Compound  System  Theory  Remark  Result
clean (0001) surface of ruthenium  methoxo(methyl)bis(methylcyclopentadienyl)hafnium adsorbed on a full inhibitor layer of butanal (bound by butanal → C4H7O* + ½ H2; 3.8 per nm²), 1.57 nm² supercell, gas pressure 10 Pa  transition-state theory on optB88-vdW//r²SCAN+rVV10  not checked against measurements; with estimated vibrations  log10 θ$_{eq}$ of the intact molecule at 250 °C, neglecting reactions -6.0
amorphous SiO$_2$ with 4.1 OH/nm²  tetrakis(dimethylamido)hafnium adsorbed on a full inhibitor layer of butylphosphonic acid (bound by BuPO3H2 + OH* → PC4H10O3* + H2O; 3.4 per nm²), 1.45 nm² supercell, gas pressure 10 Pa  transition-state theory on HSE06-D3(BJ)//r²SCAN+rVV10  not checked against measurements; one patch of a glass that a learned potential made; the slab has a lower form; with estimated vibrations  log10 θ$_{eq}$ of the intact molecule at 250 °C, neglecting reactions -9.2
β-phase Si$_3$N$_4$(0001) covered by 6.0 OH and 6.0 NH per nm²  tetrakis(dimethylamido)hafnium adsorbed on a full inhibitor layer of bis(dimethylamino)dimethylsilane (bound by SiMe2(NMe2)2 + H* → SiC4H12N* + C2H7N; 2.0 per nm²), 1.50 nm² supercell, gas pressure 10 Pa  transition-state theory on rev-vdW-DF2//r²SCAN+rVV10  not checked against measurements; the slab has a lower form; with estimated vibrations  log10 θ$_{eq}$ of the intact molecule at 250 °C, neglecting reactions -10.9
amorphous HfO$_2$ with 6.7 OH/nm²  1,2,4-triazole adsorbed, 1.19 nm² supercell, gas pressure 10 Pa  transition-state theory on r²SCAN+rVV10  not checked against measurements; one patch of a glass that a learned potential made  log10 θ$_{eq}$ of the intact molecule at 250 °C, neglecting reactions -0.1
clean (110) surface of tungsten  MoCl5 adsorbed on a full inhibitor layer of HCOOH (bound by HCOOH → CHO2* + ½ H2; 7.4 per nm²), less one molecule per cell,, 1.48 nm² supercell, gas pressure 10 Pa  transition-state theory on optB88-vdW//r²SCAN+rVV10  not checked against measurements; with estimated vibrations  log10 θ$_{eq}$ of the intact molecule at 400 °C, neglecting reactions -0.5
hydroxylated monoclinic ZrO$_2$ ($\bar{1}$11) surface with a bridging OH density of 4.5 nm⁻²  pyridine adsorbed, 1.33 nm² supercell, gas pressure 10 Pa  transition-state theory on rev-vdW-DF2//r²SCAN+rVV10  not checked against measurements; includes a rearrangement of the surface  log10 θ$_{eq}$ of the intact molecule at 250 °C, neglecting reactions -3.0
clean TiN(100) surface  MoF6 adsorbed on a full inhibitor layer of butanethiol (bound by BuSH → C4H9S* + ½ H2; 5.6 per nm²), less one molecule per cell,, 1.78 nm² supercell, gas pressure 10 Pa  transition-state theory on r²SCAN+rVV10  not checked against measurements; it binds more strongly between the inhibitors; the adsorbed precursor is ionized, so this holds only at about one per cell; the reference layer relaxed to a lower form; with estimated vibrations  log10 θ$_{eq}$ of the intact molecule at 400 °C, neglecting reactions -3.9